DFT results

Calculations on a neutral Sn_Hf center (13-fold site) in Hf6RhSn2 (P-62m) (27 atoms/cell) with SCAN yield a density of electronic states g(E) within roughly 0.4 eV on either side of the Fermi level of 0.739 states/eV per atom.

Calculations on Cd substituting for Pd in ScPd (Pm-3m) (1 in 16) with r²SCAN+SOC yield a density of electronic states g(E) within roughly 0.4 eV on either side of the Fermi level of 0.651 states/eV per atom.